formula, symmetry, case, theory, remark, result
As1 Ga3 P1 Sb1, #8, -, PET-OMAD-S (machine-learned potential), -, elastic Debye temperature θ_D 311.6 K
Cl6 Nb1 Rb1, #148, under 8 GPa, r²SCAN, without LO-TO splitting, maximum zone-center phonon frequency (no LO-TO splitting) 403 cm^-1
L13 Pt3Cu, -, -, SOGGA, doubtful, average band velocity magnitude at E_F 4.785 10⁵ m/s
Al1 As1 Ga2 N2, #44, -, HSE06, doubtful: it includes the strain energy of another functional's geometry, formation enthalpy -0.49 eV atom⁻¹
C4 Ge1 Pb5, #119, -, AM05, -, mean atomic volume 21.6 Å³/atom
S2 Se2 Sn1 Ti1, #5, -, PBEsol, doubtful, CBM effective mass 1.34 m0
C4 Ta1 Ti2 W1, #160, -, r²SCAN, without LO-TO splitting, maximum zone-center phonon frequency (no LO-TO splitting) 714 cm^-1
MgCdSSe, P3m1, -, r²SCAN, without LO-TO splitting, maximum zone-center phonon frequency (no LO-TO splitting) 334 cm^-1
Au1 Co2 Hf1, #123, -, PBEsol, -, magnetic moment per atom 0.21 Bohr magnetons per atom
C3 Mg2, #12, -, HSE06, -, lowest zone-center optical phonon frequency (negative if imaginary) 234.3 cm^-1
CaTl2O2, R-3m, -, HSE06+D3(BJ), -, formation enthalpy -1.62 eV atom⁻¹
CuAgZnSiSTe3, P1, -, HSE06, -, mean atomic volume 26.0 Å³/atom
FrBaF3, R3c, -, PBEsol, -, mean atomic volume 24.7 Å³/atom
As2 B3 Sb1, #44, -, r²SCAN, -, formation enthalpy 0.07 eV atom⁻¹
As3 Sc4 Se1, #65, with the lattice vectors of Sc4Sb3Se, r²SCAN, -, DOS near E_F (about ±0.2 eV) 0.342 states/eV per atom
B2 Ga1 N2 P1, #119, under 9 GPa, AM05, -, computed electronic band gap 0.76 eV
Al1 Ba1 Pd1 Si2, #119, -, r²SCAN, -, phonon-limited basal-plane resistivity at 300 K 29.73 μΩ cm; c-axis resistivity due to electron-phonon scattering at 300 K 57.39 μΩ cm; electron-phonon coupling parameter 0.507; electron mean free path at 300 K 6.428 nm
SrAlGaS4, I222, -, PET-OMat-S (machine-learned potential), -, formation enthalpy -1.30 eV atom⁻¹
Br1 In1 S1, #156, -, r2SCAN+D3(BJ), -, lattice parameter a 3.838 angstrom; lattice parameter c 6.159 angstrom; density 4.793 g/cm3; ⟨d_NN⟩ 2.638 angstrom
ordered LaGe0.5Si0.5, #26, -, MACE-MPA-0 (machine-learned potential), -, bulk elastic modulus 59 GPa
Ca1 La1 Ru2 Sn2, #99, +3% equibiaxial strain in (001), rev-vdW-DF2, -, DOS near E_F (about ±0.2 eV) 0.625 states/eV per atom; energy relative to the unstrained structure 22.25 meV/atom; average in-plane stress (σ_xx + σ_yy)/2 (tensile > 0) 4.629 GPa
HfIr2Cu, P4/mmm, -, PBEsol, -, formation enthalpy -0.61 eV atom⁻¹
Nb3 Ta4, #139, -, PET-OMat-S (machine-learned potential), -, formation enthalpy 0.00 eV atom⁻¹
As1 Ga2 In2 N3, #25, +3.6% equibiaxial strain in (010), r²SCAN, -, DOS near E_F (about ±0.2 eV) 0.123 states/eV per atom; energy relative to the unstrained structure 28.16 meV/atom; average in-plane stress (σ_xx + σ_yy)/2 (tensile > 0) 7.322 GPa
Ag2 Au4 Y1, #139, -, HSE12s, -, DOS near E_F (about ±0.2 eV) 0.434 states/eV per atom
Al3 Cu1 Rh2 W2, #99, -, HSE12s+SOC, -, mean atomic volume 14.3 Å³/atom
Ga1 Si1 Ti1, #63, under 6 GPa, HSE06, -, mean atomic volume 14.2 Å³/atom
Al1 Cd3 In1 S6, #160, -, LDA, -, formation enthalpy -0.69 eV atom⁻¹
L12 VPd3, -, -, SCAN+rVV10, -, magnetic moment per atom 0.32 Bohr magnetons per atom
ordered HgS0.25Se0.25Te0.5, #156, -, SevenNet-l3i5 (machine-learned potential), -, formation enthalpy -0.14 eV atom⁻¹
Ge1 Hf2, #140, "ε_[110] = -0.5%, uniaxial", PBEsol, -, lowest zone-center optical phonon frequency (negative if imaginary) 94.32 cm^-1
Ag1 Cu1 Hf2, #99, -, r²SCAN, -, lowest zone-center optical phonon frequency (negative if imaginary) 114.5 cm^-1